DFT results

| Formula | Case | Theory | Remark | Thermochemical reaction threshold ΔE(0 K) [eV] |
|---|---|---|---|---|
| AlBr<sub>3</sub>⁻ production from (AlBr<sub>3</sub>)2(g) by electron attachment with loss of neutral AlBr<sub>3</sub> | - | PBE0-D3(BJ)//ωB97X-D3(BJ) | not checked against measurements | -0.32 |
| gas-phase ion-pair formation e⁻ + GeMe3F → GeMe3⁺ + F⁻ + e⁻ | - | ωB97M-V//ωB97X-D3(BJ) | not checked against measurements | 8.66 |
| the gas-phase dissociative electron attachment e⁻ + CrO2Br2 → CrOBr2 + O⁻ | - | B2GP-PLYP-D3(BJ)//ωB97X-D3(BJ) | not checked against measurements; the double hybrid and the other functionals disagree; spin-contaminated | 4.68 |
| gas-phase dissociative electron attachment e⁻ + Al(iPr)Cl2 → Al(iPr)Cl + Cl⁻ | - | CCSD(T)//ωB97X-D3(BJ) | not checked against measurements | 1.56 |
| the gas-phase dissociative electron attachment e⁻ + CHF2CF2 → C2F4 + H⁻ | parent molecule: 1,1,2,2-tetrafluoroethyl radical | PBE0-D3(BJ)//ωB97X-D3(BJ) | not checked against measurements | 1.53 |
| the gas-phase dissociative ionization e⁻ + SnMe(SiH3) → Sn(SiH3)⁺ + CH3 + 2 e⁻ | - | ωB97M-V//ωB97X-D3(BJ) | not checked against measurements | 9.39 |
| H⁻ + Ga(OH)⁺ ion-pair channel of gas-phase GaH(OH) under electron impact | - | ωB97M-V//ωB97X-D3(BJ) | not checked against measurements | 9.86 |
| F⁻ + NbF<sub>4</sub>(C<sub>2</sub>H<sub>4</sub>)⁺ ion-pair channel of gas-phase NbF<sub>5</sub>(C<sub>2</sub>H<sub>4</sub>) under electron impact | - | B2GP-PLYP-D3(BJ)//ωB97X-D3(BJ) | not checked against measurements | 9.45 |
| the gas-phase dissociative ionization e⁻ + MoFCl3 → MoCl3 + F⁺ + 2 e⁻ | - | ωB97M-V//ωB97X-D3(BJ) | not checked against measurements | 22.00 |
| gas-phase dissociative ionization e⁻ + ZnMe(CH2SiMe3) → Zn(CH2SiMe3) + CH3⁺ + 2 e⁻ | - | r2SCAN-D4//ωB97X-D3(BJ) | not checked against measurements | 13.07 |
| gas-phase dissociative ionization e⁻ + Ge(SMe)4 → Ge(SMe)3 + SMe⁺ + 2 e⁻ | - | PBE0-D3(BJ)//ωB97X-D3(BJ) | not checked against measurements | 12.15 |
| gas-phase dissociative electron attachment e⁻ + W(NtBu)(NMe2)2 → W(NMe2)2 + NtBu⁻ | - | r2SCAN-D4//ωB97X-D3(BJ) | not checked against measurements; a ground state's spin is unsure | 5.60 |
| the gas-phase ion-pair formation e⁻ + SnH2(OMe) → SnH2⁻ + OCH3⁺ (rearranged) + e⁻ | - | B2GP-PLYP-D3(BJ)//ωB97X-D3(BJ) | not checked against measurements | 8.25 |
| gas-phase dissociative electron attachment e⁻ + GaCl2(SMe) → GaCl2⁻ + SMe | - | ωB97M-V//ωB97X-D3(BJ) | not checked against measurements | 0.13 |
| gas-phase dissociative ionization e⁻ + AsH2(SMe) → AsH(SMe)⁺ + H + 2 e⁻ | - | r2SCAN-D4//ωB97X-D3(BJ) | not checked against measurements | 10.38 |
| F⁻ + CH<sub>3</sub>⁺ ion-pair channel of gas-phase CH<sub>3</sub>F under electron impact | - | B2GP-PLYP-D3(BJ)//ωB97X-D3(BJ) | not checked against measurements | 11.04 |
| gas-phase ion-pair formation e⁻ + SiCl3(acac) → SiCl3⁺ + acac⁻ + e⁻ | acac: acetylacetonato | B2GP-PLYP-D3(BJ)//ωB97X-D3(BJ) | not checked against measurements | 9.24 |
| gas-phase negative ion formation via e⁻ + CoOI<sub>2</sub> → CoOI + I⁻ | - | r2SCAN-D4//ωB97X-D3(BJ) | not checked against measurements; a ground state's spin is unsure; an electronic state is unsure | -2.12 |
| gas-phase dissociative electron attachment e⁻ + nBuOH → nPr + CH2OH⁻ | parent molecule: 1-butanol | ωB97M-V//ωB97X-D3(BJ) | not checked against measurements | 3.83 |
| dissociative electron capture by gaseous MoO<sub>2</sub>H<sub>2</sub> to give Mo(O)H<sub>2</sub>⁻ and atomic oxygen | - | ωB97M-V//ωB97X-D3(BJ) | not checked against measurements; unsure, as CCSD(T) disagrees; a ground state's spin is unsure | 4.87 |
| the gas-phase ion-pair formation e⁻ + ZnMe(NHtBu) → Zn(NHtBu)⁺ + CH3⁻ + e⁻ | - | PBE0-D3(BJ)//ωB97X-D3(BJ) | not checked against measurements | 10.54 |
| gas-phase dissociative electron attachment e⁻ + MoO(OMe)2 → Mo(OMe)2 + O⁻ | - | r2SCAN-D4//ωB97X-D3(BJ) | not checked against measurements; a ground state's spin is unsure | 5.65 |
| dissociative ionization of gaseous CF<sub>3</sub>CF<sub>2</sub>CH<sub>3</sub> into CF<sub>3</sub>CF<sub>2</sub>CH<sub>2</sub> + H⁺ + 2 e⁻ by electron impact | parent molecule: 1,1,1,2,2-pentafluoropropane | ωB97M-V//ωB97X-D3(BJ) | - | 17.93 |
| dissociative ionization of gaseous YI by electron impact to form Y⁺ + I + 2 e⁻ | - | ωB97M-V//ωB97X-D3(BJ) | not checked against measurements; includes a large, rough spin-orbit shift; a ground state's spin is unsure; spin-contaminated | 9.72 |